Calculated properties

Task: estimate the r2SCAN meta-GGA result for IrAlSi6 [R-3m].
Answer: magnetic moment 0.0 μ_B/atom

Q: What does r2SCAN meta-GGA give for Mn10Ge3Si3 [P-62m]?
A: The magnetic moment is 1.8 μ_B/atom.

Task: estimate the r2SCAN meta-GGA result for Zr8Ta3SbO26 [Pnc2].
Answer: magnetic moment 0.0 μ_B/atom

Task: estimate the r2SCAN+D4 result for AgSe [R-3m].
Answer: magnetic moment 0.0 μ_B/atom

Q: What does r2SCAN meta-GGA give for MgNi4H5 [I4/m]?
A: The magnetic moment is 0.0 μ_B/atom.

Task: estimate the r2SCAN+rVV10 result for Hf2TeSe [P-6m2].
Answer: magnetic moment 0.0 μ_B/atom

Task: estimate the HSE06 hybrid DFT result for SrMg3Al2Si2O10F2 [C2].
Answer: magnetic moment 0.0 μ_B/atom

Q: What does r2SCAN meta-GGA give for Sc4ZrC2N3 [R-3m]?
A: The magnetic moment is 0.0 μ_B/atom.